First-principles data

At the DFT-PBEsol level, PtAgB₂F₈ in P3̄m1 shows an E_form of -1.88 eV atom⁻¹.
According to PET-OMat-S (machine-learned potential), Ti₃Cu₂Al in P4/mmm has an E_form of -0.18 eV atom⁻¹.
At the DFT-HSE06 level, triclinic CaGe₂O₅ (remark: doubtful: it includes the strain energy of another functional's geometry) shows an E_form of -2.20 eV atom⁻¹.
According to PET-OMAD-S (machine-learned potential), SnSi6CGe6 in Cm has an E_form of 0.13 eV atom⁻¹.
According to DFT (LDA), CdCoO₂ in P4/mmm (remark: doubtful: it includes the strain energy of another functional's geometry) has an E_form of -0.72 eV atom⁻¹.
According to DFT (LDA), LaAgSeSO8 in P3m1 (remark: doubtful: it includes the strain energy of another functional's geometry) has an E_form of -1.77 eV atom⁻¹.
According to DFT-HSE06, Ta₃NbRu₄ in I4/mmm (remark: doubtful: it includes the strain energy of another functional's geometry) has an E_form of -0.46 eV atom⁻¹.
According to TM, Ba₃ScBi₂O₉ in P3̄m1 (remark: doubtful: it includes the strain energy of another functional's geometry) has an E_form of -2.38 eV atom⁻¹.
According to SevenNet-l3i5 (machine-learned potential), In₄CO₄ in Cmc2₁ has an E_form of -0.94 eV atom⁻¹.
At the RPA@r2SCAN level, Ti₃TaC₂N₂ in R3̄m shows an E_form of -1.32 eV atom⁻¹.
According to DFT-PBEsol, W3MoCu2Ga10 in P4/mmm has an E_form of -0.01 eV atom⁻¹.
According to RPA@r2SCAN, ScHfIn₄ in F4̄3m has an E_form of -0.02 eV atom⁻¹.
According to DFT-HSE06, NaIF₆ in R3̄m (remark: doubtful: it includes the strain energy of another functional's geometry) has an E_form of -1.75 eV atom⁻¹.
According to rev-vdW-DF2, RhCu₄Ag₄ in I4/mmm (remark: doubtful: it includes the strain energy of another functional's geometry) has an E_form of 0.14 eV atom⁻¹.
According to DFT-PBEsol, VMoFe in P4/nmm has an E_form of -0.08 eV atom⁻¹.
At the SOGGA11 level, CGeSi₃ in C2/m shows an E_form of 0.27 eV atom⁻¹.
According to SevenNet-l3i5 (machine-learned potential), Co₅Ni₃Mn₂ in Amm2 has an E_form of 0.01 eV atom⁻¹.
At the DFT-r2SCAN level, ZrFe2Sn in Fm-3m shows an E_form of -0.04 eV atom⁻¹.
According to rev-vdW-DF2, PdSBr in C2/m has an E_form of -0.46 eV atom⁻¹.
According to DFT-HSE06, In2Sn3S3Te3 in R3m (remark: doubtful: it includes the strain energy of another functional's geometry) has an E_form of -0.32 eV atom⁻¹.
According to r2SCAN+rVV10, CaTi₂In₄ in I4/mmm has an E_form of -0.35 eV atom⁻¹.
According to rSCAN, CsRbAgBi in P2₁/m (remark: doubtful: it includes the strain energy of another functional's geometry) has an E_form of -0.38 eV atom⁻¹.
At the optB86b-vdW level, Ir4ZnGa3 in R-3m (remark: doubtful: it includes the strain energy of another functional's geometry) shows an E_form of -0.39 eV atom⁻¹.
At the DFT-r2SCAN level, Ca₃In₂O₅Se in P4/mmm shows an E_form of -2.25 eV atom⁻¹.
According to DFT (LDA), Zr₂W₃Cr in R3̄m (remark: doubtful: it includes the strain energy of another functional's geometry) has an E_form of -0.07 eV atom⁻¹.
At the DFT (LDA) level, RuIrCo₄ in C2/m (remark: doubtful: it includes the strain energy of another functional's geometry) shows an E_form of 0.54 eV atom⁻¹.
According to MS2, Pb₃H₄Br₂ in P3̄m1 (remark: doubtful: it includes the strain energy of another functional's geometry) has an E_form of 0.02 eV atom⁻¹.
According to optB88-vdW, Sn₂SiGe₂ in R3m (remark: doubtful: it includes the strain energy of another functional's geometry) has an E_form of 0.12 eV atom⁻¹.
According to MACE-MPA-0 (machine-learned potential), MnPd₂Ga in I4/mmm has an E_form of -0.50 eV atom⁻¹. As measured, MnPd2Ga (L21, Fm-3m) has a formation enthalpy of -218 kJ/mol.
According to DFT-HSE06, SrPd₃Cu₂ in P6/mmm (remark: doubtful: it includes the strain energy of another functional's geometry) has an E_form of -0.47 eV atom⁻¹.
According to rev-vdW-DF2, IF₃ in P1̄ (remark: doubtful: it relaxed to a cell whose proportions differ from the given one's by over 8%) has an E_form of -1.54 eV atom⁻¹.
At the AM05 level, Mn₂Fe₃Pt₅ in P4/mmm (remark: not the ground state; doubtful: it includes the strain energy of another functional's geometry) shows an E_form of -0.20 eV atom⁻¹.